According to rMS-RPBEl, Zr8In4Cd3Ga (I4/mmm) (-1.5% strain along [001], no Poisson relaxation) has a computed electronic band gap of 0.00 eV.
According to PBEsol, KNaBi2Ti4O12 (Amm2) (remark: doubtful: it relaxed to a cell whose proportions differ from the given one's by over 8%) has a computed electronic band gap of 2.38 eV.
According to rev-vdW-DF2, ε-tellurium tetraiodide ((001)-plane biaxial strain: +1.2%) has a computed electronic band gap of 1.39 eV.
At the ωB97X level, MgHg3Se4 (Amm2) shows a computed electronic band gap of 4.51 eV.
At the OFR2 level, Ca3Zn2Ga (P-3m1) ((10-10)-plane biaxial strain: +1%) shows a computed electronic band gap of 0.00 eV.
According to HSE12s, LaPd2SbAs (P4/nmm) has a computed electronic band gap of 0.00 eV.
At the WC level, Hf2FeCo6 (C2/m) shows a computed electronic band gap of 0.00 eV.
At the PBE0 level, MgAg2SnTe3Se (Cm) shows a computed electronic band gap of 1.45 eV.
According to r2SCAN, InGa3Al2As2Sb4 (P1) (+2% uniaxial strain along [010], other dimensions held) has a computed electronic band gap of 0.50 eV.
According to revPBE0, GeGaPSe (P3m1) has a computed electronic band gap of 1.90 eV.
At the HSE06+D3 level, carbon ditelluride (P42/mnm) shows a computed electronic band gap of 1.89 eV.
According to CAM-B3LYP, C5H4N2O3S2 (P-1) ((001)-plane biaxial strain: -3.6%) has a computed electronic band gap of 5.94 eV.